First-principles data

r2SCAN predicts that HK₄ in P3̄m1 has a 300 K resistivity of 8-nm-wide square nanowires calculated with the r²SCAN functional of 24.3 μΩ·cm. r²SCAN+rVV10 predicts that BiBr₆CuNa₂ in R3 (remark: without LO-TO splitting) has a highest phonon wavenumber at q = 0 (without LO–TO splitting) of 193 cm^-1. As measured, Ca2InN (orthorhombic) has a density of 3.915 g/cm³ (single crystal, 160 K, X-ray density from lattice parameters). r²SCAN+rVV10 gives Ca2InN in Cmcm a volumetric mass density of 4.01 g/cm³, an energy above the convex hull of competing phases of -17 meV per atom, a crystal binding energy relative to isolated atoms of 3.84 eV per atom and a N(E_F) of 0.28 per eV per atom. r²SCAN+rVV10 gives KBr3 in P3121 a V/N of 37 A^3/atom. r²SCAN+rVV10 gives CaCuP₂Zn in P2/m a V/N of 18 A^3/atom. r2SCAN gives B₂Co₃Lu in P6/mmm a solar absorptivity of a planar surface of 44 %, a −ε′/ε″ (633 nm) of 0.11 and a reflectivity R(λ = 633 nm) of 57 %. DD-r²SCANH with spin-orbit coupling gives Cd₂O₆Rb₂Te in C2/m a DD-r²SCANH direct–fundamental gap difference E_g,dir − E_g of 0.04 eV. r²SCAN+rVV10 gives BaBi₂Pd in Cmcm a V/N of 31 A^3/atom. r2SCAN gives orthorhombic Nd₂O₅Ti a volumetric mass density of 5.83 g/cm³ and an energy above the convex hull of competing phases of -24 meV per atom. r2SCAN gives CoMnPdTi in F4̄3m a V/N of 14 A^3/atom. In experiments on Cd3In2Te6 (phase not stated), the band gap is 1.3 eV (single crystal). r²SCAN with spin-orbit coupling gives Cd₃In₂Te₆ in Cm a r2SCAN+SOC band gap of 0.44 eV. r2SCAN gives Li₂Pd in P3̄m1 a volumetric mass density of 4.79 g/cm³, a crystal binding energy relative to isolated atoms of 2.77 eV per atom and a N(E_F) of 0.229 per eV per atom.